First-principles data

optB88-vdW//rev-vdW-DF2 predicts that the reaction Ru(Me-amd)2(CO)* → Ru(Me-amd)2* + CO* on Ru(10-11) (Me-amd: N,N'-dimethylacetamidinate) (remark: this method puts whole depositions too far uphill) has a reaction energy relative to isolated adsorbed species, without coadsorbate interactions of -0.44 eV.

RPBE//rev-vdW-DF2 gives the reaction H2* → 2 H* on Mo(110) precovered with 1.1 PhEt per nm² (1.75 nm² cell, PhEt: ethylbenzene) (remark: not checked against measurements; it may split as it lands) a reaction energy relative to isolated adsorbed species, without coadsorbate interactions of -0.97 eV.